## α-Al$_2$O$_3$ in R$\bar{3}$c, Ge-vacancy pair ($\mathrm{Ge_{Al}}$–$\mathrm{v_{O}}$), charge -2, spin 1/2, about C1 symmetry, nucleus: Al with 5 O at 1.87 to 2.05 Å, 2.34 Å from the atom with the most spin
HSE06 results
²⁷Al C$_Q$: -16.4 MHz
η$_Q$: 0.21
site spin magnetisation (Voronoi-cell integration): 0.043 electrons
local s-channel spin population (PAW-sphere projection): 0.004 electrons
net p-electron spin within the atom's projector augmented-wave sphere: 0.006 electrons
atomic d spin population ρ$_d$ (PAW sphere): 0.003 electrons

## wurtzite AlN, substitutional As on the Al site ($\mathrm{As_{Al}}$), charge -1, spin 1/2, about Cs symmetry, nucleus: Al with 4 N at 1.88 to 1.90 Å, 5.07 Å from the atom with the most spin, mean of 2 alike
PBEsol on HSE06 geometries results
remark: this charge is never the stable one
²⁷Al C$_Q$: 1.57 MHz
site spin magnetisation (Voronoi-cell integration): 0.004 electrons